Calculations on Hg replacing Ti (Hg_Ti) in rutile TiO2 in P42/mnm (charge state -1, total spin 1/2, approximate point group Ci (-1)) with r²SCAN on HSE06 geometries (remark: this charge is never the stable one) yield a total mercury spin population of 0.23 electrons, a total oxygen spin population of 0.77 electrons and a total titanium spin population of 0.00 electrons.